Calculated properties

RPBE ΔSCF on r2SCAN+rVV10 geometries run on bare TiN (100) substrate, surface Ti atom (bonded to 5 N, and to N of the adsorbate; 0.2 Å above the adsorbate-free surface's top heavy atom) beside the adsorbed product of the step Hf(NMe2)4 → Hf(NMe2)3* + NMe2*, coverage 0.86 per nm² (remark: its lab check passed, but had no case like this; the program warned about the relaxation's electronic state; the product may have lower forms) finished: ΔBE(Ti 2p3/2) vs. the substrate peak = 0.43 eV
r2SCAN ΔSCF on r2SCAN+rVV10 geometries run on clean C54 TiSi2(001) surface, surface Ti atom (bonded to H and 7 Si, and to Si of the adsorbate; level with the adsorbate-free surface's top heavy atom) beside reacted Si2H6 (split into 2 × SiH3 (on Si and Ti)), coverage 0.64 per nm² (remark: its lab check passed, but had no case like this; the thin slab distorts; the surface is metastable, as it has a lower form; other products may be lower) finished: ΔBE(Ti 2p3/2) vs. the substrate peak = 0.57 eV, initial-state contribution to the Ti 2p3/2 core-level shift relative to the substrate peak = 0.92 eV, Ti 2p3/2 XPS shift due to final-state effects, measured from the substrate's own peak = -0.35 eV